First-principles data

r²SCAN gives Sr₆NiGa (space group Amm2) an average atomic basin volume of strontium from Bader analysis of 44.8 Å^3, an average atomic basin volume of nickel from Bader analysis of 34.6 Å^3 and an average atomic basin volume of gallium from Bader analysis of 40.4 Å^3.
r²SCAN+rVV10 shifted to the HSE06 gap gives Na₂HgTe₂ (space group Ibam) a long-wavelength index of refraction of 2.74, a high-frequency dielectric constant of 7.48, an index of refraction at 589 nm of 3.53, a static electronic birefringence of 0.161, an optical anisotropy Δn (589 nm) of 0.395 and an E_onset (direct absorption, α = 1/μm) of 1.80 eV.
r²SCAN predicts that Ba₂Cu₃Al₅ (space group Ibam) has an E_f of -0.2 eV per atom.
r²SCAN gives Sc₅Rh₄Pd (space group P4/mmm) an interband ε_2 at 0.5 eV of 84, an interband ε_2 at 0.75 eV of 46, an interband ε_2 at 1 eV of 25, an interband ε_2 at 1.25 eV of 19, an interband ε_2 at 1.5 eV of 14 and an interband ε_2 at 2 eV of 9.3.
r²SCAN predicts that Fe₃Zn₁₀ (space group Fmm2) has a DOS at the Fermi level of 0.32 per eV per atom.
r²SCAN gives PrMgGa (space group P-62m) a DOS at the Fermi level of 0.12 per eV per atom.
r²SCAN+rVV10 predicts that AcAs (space group Fm-3m) has an effective mass of electrons of 0.18 m₀.
r²SCAN gives V₆W₂Al (space group C2/m) a V_zz at the W nucleus of 11.4 ×10²¹ V/m², an EFG asymmetry parameter η at the W site of 0.26, a V_zz at the Al nucleus of -0.40 ×10²¹ V/m², an EFG asymmetry parameter η at the Al site of 0.23, a magnitude of C_Q(Al) of 1.41 MHz and a max. NQR freq. (Al) of 0.419 MHz.